Computed values

## Ba2FeSbO6 in Fm-3m
DFT-r2SCAN results
remark: not the ground state
lowest zone-center optical phonon frequency (negative if imaginary): 128.6 1/cm

## tetragonal Ba2Ga in I4/mmm
vdW-DF2 results
lowest zone-center optical phonon frequency (negative if imaginary): 51.60 1/cm